Simulation summary

CaPdRuGe$_2$ (I-4m2, #119), copper at the palladium position, 1 out of 5; r2SCAN; energy of substitution 1.3 eV
TiPd$_3$(100) (I4/mmm, #139), 5.8 Å thick film; EAM (force field); surface energy 1.6 J m-2
Hf$_2$CrB$_6$ (P6/mmm, #191); PBEsol; a-axis length 5.317 Å; lattice parameter c 3.348 Å; density ρ 9.600 g/cm^3; average distance from each atom to its closest neighbor 1.976 Å; minimum interatomic distance 1.745 Å
NiSn$_3$(0001) (P6$_3$/m, #176), 7.9 Å thick film; r2SCAN; work function 4.2 eV
Ir$_6$Zn$_3$Al$_2$Ga (Cmmm, #65); PBEsol; mean atomic volume 13 Å3/atom
CaZnPH (R-3m, #166), neutral hydrogen-site vacancy, cell size N$_{atoms}$ = 32; vdW-DF-cx (remark: doubtful: a missing or small moment may come from starting with too little spin, or none); total spin moment per cell 0.000 Bohr magnetons; maximum atom-resolved spin moment 0.000 Bohr magnetons
MgY$_2$Sc (P4mm, #99); r2SCAN; a-axis length 3.613 Å; lattice parameter c 8.732 Å
Ti$_6$PdAu (Pm-3, #200), indium at the palladium position, 1 out of 4; HSE06 (remark: doubtful: it includes the strain energy of another functional's geometry); energy of substitution 0.6 eV
ScIrCoSn (F-43m, #216); r2SCAN; mean atomic volume 16 Å3/atom
CoPt$_2$(100) (I4/mmm, #139), 5.4 Å thick film; EAM (force field); surface energy 2.5 J m-2
Sc$_3$Pd$_2$Zn$_3$ (P-62m, #189), neutral scandium-site vacancy, 24-atom supercell, referenced to the pure elements; PBEsol; formation energy 2.6 eV
TiNb$_3$Co$_4$Cu$_2$ (Amm2, #38); PET-OMat-S (machine-learned potential); mean atomic volume 14 Å3/atom
Sc$_4$SbBi$_3$(010) (P2/c, #13), 8.3 Å thick film; PBEsol; DOS within ~0.2 eV of E$_F$ 0.460 states/eV per atom
HfSnSSe$_3$ (P3m1, #156); HSE06+D3(BJ); calculated largest E$_g$ near the Fermi energy 0.851 eV; calculated E$_{gap}$ (HOMO-LUMO) 0.851 eV
NbCuSn(001) (Pnma, #62), 11.8 Å thick film; r²SCAN+SOC; work function 4.2 eV
GeSb4STe6 (P-3m1), Bi substituting for Sb (next to 6 Te), 1 in 12; r²SCAN+rVV10+SOC (remark: doubtful: it includes the strain energy of another functional's geometry); energy of substitution -0.1 eV